We ran RPBE ΔSCF on r²SCAN+rVV10 geometries on a surface Mo atom (bonded to H and 10 Mo; level with the adsorbate-free surface's top heavy atom) beside reacted Hf(MeCp)2Me(OMe) (rearranged) on pristine molybdenum (110) substrate (coverage 0.65 per nm²) (remark: its lab check passed, but had no case like this; other products may be lower) and found that its Mo 3d5/2 binding energy (referenced to the Fermi level, calibrated to one measured line) is 227.71 eV and its ΔE$_B$(Mo 3d5/2) relative to the substrate line is -0.19 eV.